{"formula": "perovskite BaZrO3:Al,F (1 Al_Zr + 1 F_O per 8 f.u.)", "case": "most favorable arrangement found, P4 symmetry, no external stress", "xc": "r2SCAN+rVV10", "remark": "not checked against measurements; its symmetry isn't settled", "effective coordination number of Zr": 5.9, "largest displacement of Zr from its ideal site [Å]": 0.18, "mean bond length of Al [Å]": 1.978, "shortest bond of Al [Å]": 1.889, "effective coordination number of Al": 5.8, "largest displacement of Al from its ideal site [Å]": 0.12}